[r²SCAN+rVV10 with HSE06 band edges] In2Ba3P4 (#15), In_P, 8f lattice site located at 0.12, 0.33, 0.03 (remark: further charges may be stable): trap level Et − Ev (2+/4+) = 0.07 eV, trap depth Ec − Et (2+/4+) = 1.75 eV, trap level Et − Ev (+/2+) = 0.13 eV, trap depth Ec − Et (+/2+) = 1.69 eV, trap level Et − Ev (0/+) = 0.46 eV, trap depth Ec − Et (0/+) = 1.36 eV
[r2SCAN] α-GaN, nearest-neighbor As_N–F_N pair: trap level Et − Ev (0/2+) = 1.63 eV